crystal  system  theory  remark  solute binding energy relative to a substitutional site in bulk Cu, negative if bound [eV]
Zr at the Σ13 (510)[001] symmetric tilt grain boundary in fcc Cu  substituting for Cu 2.1 Å from the boundary plane, one solute atom per 0.98 nm²  r²SCAN  this method missed its lab check  -0.43